Calculated properties

Formula  Case  Method  Remark  Distance between Hf and its 3 nearest N neighbours [angstrom]  Force constant k of the Hf–N stretch (3 nearest N atoms) [eV/Å²]  Distance between Hf and its 4th closest N neighbour [angstrom]  Hf–N stretching force constant for the 4th nearest N atom [eV/Å²]
alpha-GaN  substitutional hafnium impurity at the gallium site, in the q = +1 charge state  DFT-PBEsol  from a small supercell, whose images affect the defect strongly  2.03  15.5  2.04  14.2